crystal; space group; theory; energy of formation [eV/atom]
ordered Mg0.5Zn0.5O; #216; r2SCAN+rVV10; -2.26
CaGa2Li2; #139; GGA-PBE; -0.29
AgBiSr; #194; r2SCAN+rVV10; -0.71
half-Heusler PtSnZr; -; r2SCAN+rVV10; -1.15
CrPTi; #189; r²SCAN; -0.94
AlH6LiSr; #216; r²SCAN; -0.40
PbFCl-type BrCaF; #129; vdW-DF3-opt2; -3.15
In5Sn2; #166; r2SCAN+rVV10; 0.06
As2Be4GeK; #99; r²SCAN; -0.14
CCsN4O2; #2; r²SCAN; -0.18
F6HgZn2; #162; r²SCAN; -2.24
Ge4K2Lu3Zn6; #156; r²SCAN; -0.41